Computed values

clean (0001) surface of ruthenium, surface Ru atom (bonded to 9 Ru, and to Mo of the adsorbate; level with the adsorbate-free surface's top heavy atom; one of 2 alike) beside the adsorbed product of the step MoO2Cl* → MoO2* + Cl* (earlier: MoO2Cl2 dissociates at its bond to Cl), adsorbate coverage of 0.99 per nm² | PBEsol ΔSCF on r2SCAN+rVV10 geometries (remark: its lab check passed, but had no case like this; the product may have lower forms) | BE(Ru 3d5/2) relative to the Fermi edge with single-line experimental calibration: 279.63 eV | Ru 3d5/2 relative binding energy (substrate line set to zero): -0.36 eV
CH3F precursor or gas species adsorbed on hydroxylated anatase TiO2(001), terminal OH site density 4.7/nm², molecular adsorption, coverage 0.78 nm⁻² | rev-vdW-DF2//r2SCAN+rVV10 (remark: not checked against measurements; the real surface's reconstruction is left out) | binding energy to the surface (negative if bound): -0.36 eV
bare tungsten(110), reaction Mo(PhEt)2 → C16H19Mo* + H* (by C-H scission; Mo(PhEt)2 = bis(ethylbenzene)molybdenum) at a full inhibitor layer of aniline (bound by aniline → C6H6N* + ½ H2; 2.0 per nm²), 1.48 nm² surface unit cell, gas-phase pressure of 10 Pa | transition-state theory on rev-vdW-DF2//r2SCAN+rVV10 (remark: not checked against measurements; a structure isn't fully relaxed; with estimated vibrations) | log10 of the probability of reaction per gas-surface collision at 250 °C: 0.0
polar orthorhombic ZrO2 (space group 29) with cation-site Be at 6.25% and compensating O vacancies on 3.12% of the O sublattice, σ = 0, single SQS configuration, Zr30Be2O62 | DFT (r2SCAN) (remark: not checked against measurements) | lattice constant a: 5.281 Å | lattice parameter b: 5.068 Å | lattice parameter c: 5.111 Å
WSi2 (space group I4/mmm), substitutional F on the Si site at a stacking fault on the (110) plane, 1/4[1-11] translation across the fault plane | PBEsol on r2SCAN geometries (remark: not checked against measurements; a lower structure may be missing) | ΔE_seg (site adjacent to the fault plane, nearest position, negative = segregation favored): -0.283 eV
low-density amorphous InGaZnO4 (5.24 g/cm³), O atom (bonded to 2 In, 1 Ga and 1 Zn; 3.90 Å from the defect) at an O vacancy holding one H (charge -1; as H on metal; the missing O was bonded to 1 In, 1 Ga and 1 Zn; nearest metals Zn at 1.5 Å, Ga at 1.9 Å, In at 2.2 Å, Zn at 2.7 Å and In at 3.1 Å) | DFT (r2SCAN) (remark: such values missed their lab check; a learned potential made the glass; metals trap two of the electrons, and in HSE06 such forms are almost never as stable as charge +1) | oxygen-17 quadrupolar coupling C_Q: 1.80 MHz | EFG asymmetry parameter η: 0.86
gaseous Ga(allyl)3⁺, doublet, cation of: tris(allyl)gallium | ωB97X-D3(BJ) | Hirshfeld charge on Ga: 0.53 e | least positive Hirshfeld charge on one allyl ligand: 0.06 e | most positive Hirshfeld charge on one allyl ligand: 0.34 e | Hirshfeld spin population on the Ga atom: 0.07 | lowest Hirshfeld spin population on one allyl ligand: 0.03 | highest Hirshfeld spin population on one allyl ligand: 0.73
(CH3)3CNH2(ads) → (CH3)3CNH(ads) + H(ads) on tetragonal MoSi2(110) (Mo/Si termination) | rev-vdW-DF2 (remark: this method missed its lab check) | barrier height from the adsorbed reactant to the transition state: 1.37 eV | ETS − E(gas-phase reactant): 0.00 eV
Sn4Pd (space group Ccce), structure optimized with r2SCAN, axes chosen so that b > a > c | DFT-PBEsol | ballistic conductance per unit area across the (001) plane: 0.421 ×10¹⁵ S/m² | ballistic conductance per unit area across the (100) plane: 0.427 ×10¹⁵ S/m² | ballistic conductance per unit area across the (010) plane: 0.384 ×10¹⁵ S/m² | ballistic conductance per unit area across the (110) plane: 0.431 ×10¹⁵ S/m² | ballistic conductance per unit area across the (101) plane: 0.423 ×10¹⁵ S/m² | ballistic conductance per unit area across the (011) plane: 0.430 ×10¹⁵ S/m²
HfO2 (space group Pca2_1), point defect Co_i | r2SCAN with HSE06 band edges (remark: a lower state may be missing; such peaks were too low in GaN) | emission peak energy for radiative electron capture in charge state +2: 2.27 eV
polar o-phase (Pca21) ZrO2 (001) film with 4 layers of metal ions and vacuum on both sides, polar axis [001], substitutions of 2 F for one O, 2 per side per 27 Å², surfaces named by the polarization before relaxation | r2SCAN+rVV10 (remark: not checked against measurements; the film left that phase as it relaxed, and what it became depends on the search) | bond length averaged over cation layer 1 counting inward from the face toward which the polarization points: 2.096 Å | bond length averaged over cation layer 2 counting inward from the face toward which the polarization points: 2.130 Å | bond length averaged over cation layer 3 counting inward from the face toward which the polarization points: 2.130 Å | bond length averaged over cation layer 4 counting inward from the face toward which the polarization points: 2.096 Å
aqueous deprotonation reaction [Ru(C2H6O7P2)(H2O)4]⁺ → [Ru(C2H5O7P2)(H2O)4] + H⁺, ligand, in any protonation state: 1-hydroxyethane-1,1-diphosphonate | PBE0-D3(BJ)/SMD//B3LYP-D4 with 12 explicit outer waters (remark: the same calculation in ωB97M-V/SMD missed its lab check; the method's mean absolute error on like measurements is 2.2 log units) | pKa (25 °C): -1.1